[PBE0-D3(BJ)//ωB97X-D3(BJ)] gaseous MoH2F4, name: tetrafluorodihydridomolybdenum (remark: not checked against measurements): ionisation energy (vertical) = 11.83 eV, adiabatic ionization energy (AIE) including structural rearrangement of the cation = 8.24 eV, E(neutral) − E(anion) with both at the neutral equilibrium geometry = 2.73 eV, EA (adiabatic) = 3.28 eV, first VDE of the corresponding monoanion = 3.84 eV
[r²SCAN+rVV10] wurtzite GaN with 4.17% Ca and 4.17% Hf on the cation sublattice, zero stress, one Ga44Ca2Hf2N48 special quasirandom structure (SQS) (remark: not checked against measurements): a-axis lattice constant = 3.218 Å, c = 5.204 Å
[HSE] β-Si3N4 (P63/m), interstitial oxygen (O_i), charge +1, spin 1/2, about C1 symmetry, nucleus: N with 3 Si at 1.71 to 1.75 Å, 2.7 Å from the atom with the most spin: nitrogen-14 hyperfine interaction tensor eigenvalue closest to zero = 3.11 MHz, ¹⁴N principal hyperfine coupling constant (middle by magnitude) = 3.19 MHz, largest-magnitude principal value of the ¹⁴N hyperfine tensor = 9.58 MHz, core-polarization contribution to the ¹⁴N isotropic hyperfine coupling constant = -1.95 MHz
[RPBE//rev-vdW-DF2] I atom transfer from adsorbed SiClI2 to the Si-terminated (112) surface of tetragonal MoSi2, leaving SiClI* (remark: not checked against measurements): reaction energy with each species adsorbed separately = -0.59 eV
[HSE06 on r²SCAN geometries] low-density amorphous InGaZnO4 (4.75 g/cm³), H atom (of a hydroxyl; nearest O at 0.965 and 2.81 Å; its O has Zn at 1.90 Å (which has 4 O), In at 2.42 Å (5 O)) at interstitial H (charge -1; as a hydroxyl; nearest metals Zn at 2.5 Å, In at 2.9 Å, Ga at 3.3 Å, Ga at 3.4 Å and Zn at 3.6 Å) (remark: such values missed their lab check, which had only other elements; a learned potential made the glass; it may ionize in a larger cell; metals trap two of the electrons, and in HSE06 such forms are almost never as stable as charge +1): quadrupolar coupling C_Q(²H) = 0.311 MHz, asymmetry parameter of the nuclear quadrupole interaction = 0.04
[transition-state theory on RPBE//r²SCAN+rVV10] adsorbate-free Si(001)-(2×1), reaction SiH4(g) → SiH3* + H* (dissociative adsorption) at neighbouring atoms of two dimers in one row (bare Si and bare Si), lateral cell area of 2.36 nm² (remark: r2SCAN+rVV10 missed its lab check on barriers; a state with two lone dangling bonds may have a lower, spin-polarized form): log10 r (r in s⁻¹ per free site), from the gas phase at 1 Torr and 400 °C = -0.3, log10 r (r in s⁻¹ per free site), from the gas phase at 1 Torr and 600 °C = 0.5, log10 r (r in s⁻¹ per free site), from the gas phase at 1 Torr and 800 °C = 1.1, log10 r (r in s⁻¹ per free site), from the gas phase at 1 Torr and 1000 °C = 1.5
[transition-state theory on r²SCAN+rVV10] a-Al2O3 (7.2 OH/nm²), reaction [C2H5S]* + MoCl5 → Cl* + [C2H5S]MoCl4 at a full inhibitor layer of ethanethiol (bound by EtSH + OH* → C2H5S* + H2O; 4.5 per nm²), less one molecule per cell,, 10 Pa gas pressure, 1.11 nm² cell (remark: not checked against measurements; from a constrained structure, not a true saddle; one patch of a glass that a learned potential made; the slab has a lower form; with estimated vibrations): log10(r_net / s⁻¹) per site at 250 °C, competing reactions neglected = 3.8, log10(r_net / s⁻¹) per site at 400 °C, competing reactions neglected = 2.9, log10(r_net / s⁻¹) per site at 550 °C, competing reactions neglected = 2.1
[RPBE on rescaled r²SCAN geometries] cubic RuSi (Pm-3m), freestanding 0.44-nm-thick (100)-oriented thin film, 3 atomic planes, both outermost planes Si, [011] transport at 300 K (remark: not checked against measurements): conductance per unit width in the ballistic limit = 5.24 G₀/nm, area-normalized ballistic conductance = 0.918 ×10¹⁵ S/m², ballistic G/A as a fraction of the bulk value = 2.08, σ/σ_bulk in the constant relaxation time approximation with τ = τ_bulk = 1.24